Simulation summary

crystal & space group & system & functional & ΔE$_{ads}$ of undissociated N$_2$ at the r²SCAN level [eV] \\
\hline
Ti2GaGe3 & Amm2 & (113) surface & r²SCAN & -0.67 \\
Ba$_2$RhGa & R3m, #160 & (0001) face & r²SCAN & -0.34 \\
Y$_4$AlSe$_3$ & I4/mmm, #139 & (100) face & r²SCAN & -1.83 \\
SrYIn & P6$_3$/mmc, #194 & (10$\bar{1}$2) face & r²SCAN & -2.62 \\
TiCrAs & P$\bar{6}$2m, #189 & (11$\bar{2}$1) face & r²SCAN & -1.92 \\